{"formula": "O3-type NaCrS2", "sg": "R-3m", "case": "P substituting for S, 25% P", "xc": "PBEsol", "remark": "doubtful: the moment doesn't fit the electron count, so bands are partly filled on this k-mesh", "net spin magnetization integrated over the cell [μ_B]": 5.25, "maximum spin magnetic moment on a single atom [μ_B]": 2.849}
{"formula": "BaSi₆N₈O", "sg": "Cm", "case": "Al atom occupying a Si lattice site (next to 3 N and 1 O), 1 in 12", "xc": "PBEsol", "remark": "doubtful: it relaxed to a cell whose proportions differ from the given one's by over 8%", "net spin magnetization integrated over the cell [μ_B]": 0.092, "maximum spin magnetic moment on a single atom [μ_B]": 0.015}
{"formula": "SnSiO₄", "sg": "P-42₁m", "case": "neutral Si vacancy defect, 24-atom cell", "xc": "PBE+D3(BJ)", "net spin magnetization integrated over the cell [μ_B]": 3.985, "maximum spin magnetic moment on a single atom [μ_B]": 0.610}
{"formula": "GaAl₄P₅", "sg": "I-4", "case": "neutral P vacancy defect (next to 4 Al), 30-atom cell", "xc": "MS2", "net spin magnetization integrated over the cell [μ_B]": 1, "maximum spin magnetic moment on a single atom [μ_B]": 0.046}
{"formula": "Al₂GeSiO₇", "sg": "Cm", "case": "Sb atom occupying a Si lattice site, 1 in 4", "xc": "r2SCAN", "net spin magnetization integrated over the cell [μ_B]": 1, "maximum spin magnetic moment on a single atom [μ_B]": 0.165}
{"formula": "C", "sg": "Fmmm", "case": "neutral interstitial C, 24-atom cell", "xc": "HSEsol", "remark": "doubtful", "net spin magnetization integrated over the cell [μ_B]": 1.926}
{"formula": "Zn6S5Te", "sg": "P3m1", "case": "Cl substituting for S (site 4 of 5), 1 in 20", "xc": "LDA", "remark": "doubtful", "net spin magnetization integrated over the cell [μ_B]": 0.114, "maximum spin magnetic moment on a single atom [μ_B]": 0.014}
{"formula": "TiSnSi2O8", "sg": "Immm", "case": "Sb substituting for Si, 1 in 6", "xc": "r2SCAN", "remark": "doubtful", "net spin magnetization integrated over the cell [μ_B]": 0.333, "maximum spin magnetic moment on a single atom [μ_B]": 0.216}
{"formula": "Na2PdC2", "sg": "P-3m1", "case": "Ir substituting for Pd, 1 in 6", "xc": "r2SCAN", "remark": "doubtful", "net spin magnetization integrated over the cell [μ_B]": 0.999, "maximum spin magnetic moment on a single atom [μ_B]": 0.604}
{"formula": "Al₃PAs₂", "sg": "Cc", "case": "neutral Al vacancy defect (site 2 of 3), 36-atom cell", "xc": "r2SCAN", "remark": "doubtful: the moment doesn't fit the electron count, so bands are partly filled on this k-mesh", "net spin magnetization integrated over the cell [μ_B]": 1.556, "maximum spin magnetic moment on a single atom [μ_B]": 0.201}
{"formula": "2H-MoSe₂", "case": "neutral interstitial Mo, 24-atom cell", "xc": "rev-vdW-DF2", "remark": "doubtful: the moment doesn't fit the electron count, so bands are partly filled on this k-mesh", "net spin magnetization integrated over the cell [μ_B]": 3.625, "maximum spin magnetic moment on a single atom [μ_B]": 2.198}
{"formula": "Li₂GaAlTe₄", "sg": "I-4", "case": "neutral Li-on-Ga antisite defect, 32-atom cell", "xc": "AM05", "remark": "doubtful: the moment doesn't fit the electron count, so bands are partly filled on this k-mesh", "net spin magnetization integrated over the cell [μ_B]": 0.774, "maximum spin magnetic moment on a single atom [μ_B]": 0.066}
{"formula": "Ge3Si3N8", "sg": "P-6", "case": "neutral N vacancy (next to 2 Ge and 1 Si), 28-atom cell", "xc": "PBE", "remark": "doubtful", "net spin magnetization integrated over the cell [μ_B]": 0.247, "maximum spin magnetic moment on a single atom [μ_B]": 0.029}
{"formula": "cubic perovskite RbMgH₃", "case": "neutral H vacancy defect, 40-atom cell", "xc": "PBEsol+D3(BJ)", "remark": "doubtful: a missing or small moment may come from starting with too little spin, or none", "net spin magnetization integrated over the cell [μ_B]": 0.000, "maximum spin magnetic moment on a single atom [μ_B]": 0.000}
{"formula": "SrFe2P4O14", "sg": "P-1", "case": "Ti substituting for Fe (site 2 of 2), 1 in 4", "xc": "BLYP", "remark": "not the ground state", "net spin magnetization integrated over the cell [μ_B]": 14, "maximum spin magnetic moment on a single atom [μ_B]": 3.982}
{"formula": "Zn6SSe5", "sg": "P3m1", "case": "neutral Zn vacancy (site 3 of 6), 48-atom cell", "xc": "LDA", "remark": "doubtful", "net spin magnetization integrated over the cell [μ_B]": 0.026}